According to r2SCAN, SnAg₄Sr₂Ge₃ in P4̄m2 has a Fermi-level DOS including spin-orbit effects of 0.38 per eV per atom.
According to r²SCAN+rVV10, Y₆SbAs₃Se₂ in C2/m has a Fermi-level DOS including spin-orbit effects of 0.29 per eV per atom.
According to r2SCAN, PtZn5 in P-62m has a Fermi-level DOS including spin-orbit effects of 0.24 per eV per atom and a binding energy per atom relative to free atoms (SOC included) of 2.37 eV per atom.
At the r2SCAN level, NbTi₃Hf in P1̄ shows a Fermi-level DOS including spin-orbit effects of 1.16 per eV per atom and a binding energy per atom relative to free atoms (SOC included) of 5.20 eV per atom.